CsNiTc<sub>2</sub>O<sub>8</sub> (P-1, #2) was studied in r2SCAN+U, where its maximum ρλ over the transport axes equals 619 ×10⁻¹⁶ Ω m² and its spin polarisation of the current equals -100 %.
TiNiAu (I4mm) was studied in r²SCAN, where its Fermi-level density of states g(E<sub>F</sub>) in the presence of SOC equals 0.40 per eV per atom.
Within r²SCAN, FeRhIrPt (Pmmm, #47) (remark: metallic, and in good metals electrons carry most of the heat) is found to have a Pugh's ratio B/G of 1.90, a v<sub>l</sub> of 5.30 km s⁻¹, a transverse elastic wave velocity v<sub>t</sub> of 2.95 km s⁻¹, a Debye velocity of 3.28 km s⁻¹, a T<sub>Debye</sub> of 406 K and a minimum phonon thermal conductivity of 1.1 W/mK.
Within r2SCAN+rVV10, C<sub>10</sub>H<sub>8</sub>Au<sub>2</sub>Br<sub>6</sub>N<sub>2</sub> (C2/c, #15) is found to have an E_above_hull of 220 meV/atom, a cohesive energy per atom of 4.43 eV/atom, a density ρ of 3.92 g cm⁻³ and a SOC-corrected formation energy of -0.081 eV/atom.
Within r²SCAN, Ca<sub>2</sub>CuGa (P2<sub>1</sub>/m, #11) is found to have an imaginary part of the interband dielectric function at 0.5 eV of 74, an imaginary part of the interband dielectric function at 0.75 eV of 56, an imaginary part of the interband dielectric function at 1 eV of 26, an imaginary part of the interband dielectric function at 1.25 eV of 18, an imaginary part of the interband dielectric function at 1.5 eV of 16 and an imaginary part of the interband dielectric function at 2 eV of 9.0.
PtAl4B (I41/amd) was studied in r²SCAN, where its average Bader charge of Pt equals -4.67 e, its average Bader charge of Al equals 1.99 e and its average Bader charge of B equals -3.27 e.
Within r2SCAN+U, NaCoF<sub>3</sub> (Pnma, #62) is found to have an incompressibility of 76 GPa.
Within r2SCAN+rVV10, RbBi<sub>2</sub> (Fd-3m, #227) is found to have a G of 10.8 GPa, a Young's modulus E of 29.4 GPa, a Poisson ratio of 0.35, a density ρ of 7.67 g cm⁻³, a bulk modulus of 33.7 GPa and a universal elastic anisotropy (A<sub>U</sub>) of 0.00.